Simulation summary

When a surface Rh atom (bonded to 9 Rh, and to S of the adsorbate; 0.1 Å above the adsorbate-free surface's top heavy atom; one of 2 alike) beside intact adsorbed EtSH on bare Rh(111) (coverage 1.01 per nm²) is calculated with RPBE ΔSCF on r2SCAN+rVV10 geometries (remark: its lab check passed, but had no case like this; at best metastable, as a reacted form is lower), the Rh 3d5/2 core-level binding energy relative to EF (calibrated against one experimental peak) is 307.08 eV and the ΔBE(Rh 3d5/2) vs. the substrate peak is -0.14 eV.
When the gas-phase dissociation AlH(OiPr) → AlH + OiPr is calculated with ωB97M-V//ωB97X-D3(BJ) (remark: not checked against measurements), the bond dissociation energy at 0 K is 3.31 eV.
When OH-covered m-HfO₂(1̄11) with 2.3 nm⁻² on-top and 2.3 nm⁻² bridge-bonded OH, after one-for-one Br-for-OH exchange of 4.6 OH nm⁻² (1.31 nm² slab cell) is calculated with HSE06//r2SCAN+rVV10, the valence-band maximum (VBM) of the upper half-slab on the absolute vacuum scale is -7.67 eV and the E_LUMO − E_vac for the upper half of the slab is -2.80 eV.
We ran r2SCAN meta-GGA on polar orthorhombic (Pca21) Hf0.5Zr0.5O2 with Ga on 12.5% of the cation sites and compensating vacancies on 3.12% of the O sites ((001) film at 0% biaxial strain, one quasi-random Hf14Zr14Ga4O62 cell, single domain, axis 1 the long one and 3 along the polarization as counted from fluorite) (remark: not checked against measurements; the polar phase is strongly distorted) and found that its second-order elastic constant C44 is 71 GPa, its second-order elastic constant C55 is 52 GPa and its second-order elastic constant C66 is 81 GPa.
When W_Al in 2H-AlN (energetically preferred configuration in each charge state) is calculated with HSE06 hybrid DFT (remark: not checked against measurements), the ε(+2/+1) − E_VBM at ΔV/V = -1.5% (hydrostatic) is 2.250 eV, the ε(+2/+1) − E_VBM at ΔV/V = +1.5% (hydrostatic) is 2.258 eV, the defect level E(+2/+1) − Ev, (001) biaxial strain of -2% is 2.471 eV, the defect level E(+2/+1) − Ev, (001) biaxial strain of +2% is 2.059 eV, the ε(+2/+1) − E_VBM for the lowest-energy orientation under [100] uniaxial stress at -1% strain is 2.306 eV and the ε(+2/+1) − E_VBM for the lowest-energy orientation under [100] uniaxial stress at +1% strain is 2.229 eV.
We ran r2SCAN+rVV10 on HfCl4 adsorbed on bare β-Si3N4(10-10) (coverage 0.76 per nm², reacted: split into HfCl2 (on N and Si) and 2 × Cl (on Si), 2 Hf-Cl bonds opened) (remark: not checked against measurements; other products may be lower) and found that its reactive adsorption energy relative to the gas-phase molecule (negative = exothermic) is -6.36 eV.
When the reaction CCC* → C2* + C* on Si-terminated NiSi2(111) is calculated with r2SCAN+rVV10//rev-vdW-DF2 (remark: the same calculation in rev-vdW-DF2 missed its lab check; the surface itself rearranges), the forward barrier Ea,fwd, referenced to the adsorbed reactant is 1.79 eV.
When InCl₃ on amorphous SiO₂ with 4.1 OH/nm² (not dissociated, surface concentration 0.69E14 cm-2) is calculated with r2SCAN+rVV10 (remark: one small patch, and a learned potential made the glass; the surface is metastable, as it has a lower form), the deformation energy of the surface is 0.29 eV, the adsorbate deformation energy is 0.18 eV, the interaction energy between the distorted adsorbate and distorted surface is -1.89 eV, the nonlocal dispersion contribution to the adsorption energy is -0.28 eV, the change in zero-point vibrational energy on adsorption is 0.02 eV and the largest harmonic wavenumber of the adsorbed species is 387 cm^-1.
We ran B2GP-PLYP-D3(BJ)//ωB97X-D3(BJ) on the unimolecular decomposition of SbH₂F(g) to SbH₂(g) and F(g) (remark: not checked against measurements) and found that its bond dissociation energy at 0 K is 4.30 eV.
When a Cl atom (in ClMoO2; bonded to Mo) of the adsorbed product of the step O-H* + MoO2Cl2 → O-MoO2Cl* + HCl on Si(100)-(2×1) with every dimer capped by one OH and one H, the OH groups aligned on one side of the row (0.85 nm⁻² coverage) is calculated with HSE06 ΔSCF on r2SCAN+rVV10 geometries (remark: its lab check passed, but had no case like this; the product may have lower forms; less sure, as electrons probably drifted into a level that the hole pulls down), the Cl 2p3/2 XPS binding energy referred to the vacuum level of the surface before adsorption and calibrated to a single measured peak is 204.14 eV.
When the reaction Zn-O + H2O → Zn-OH + H-O of one molecule with one Zn-O bond in non-crystalline Zn₂SiO₄ (for a single typical 1.96 Å bond, target Zn 4-fold coordinated by O, leaving O attached to 1 Si and 2 Zn at 113° and 121° to the bond) is calculated with r2SCAN+rVV10 (remark: this method missed its lab check on reaction energies; a learned potential made the glass; other bonds change too; the search is unsure in glasses with a metal), the reaction free energy (25 °C, 1 bar of each gas) is 0.56 eV, the reaction free energy (400 °C, 1 bar of each gas) is 1.22 eV and the reaction free energy (900 °C, 1 bar of each gas) is 2.06 eV.
When AlClI2 adsorbed on Al/Sc-terminated Al3Sc(111) is calculated with detailed balance with unit sticking on r2SCAN+rVV10//rev-vdW-DF2 (remark: the same calculation in rev-vdW-DF2 missed its lab check on binding energies), the log₁₀ of the desorption rate coefficient in s⁻¹ at 200 °C is -7.2, the log₁₀ of the desorption rate coefficient in s⁻¹ at 300 °C is -3.0 and the log₁₀ of the desorption rate coefficient in s⁻¹ at 400 °C is -0.1.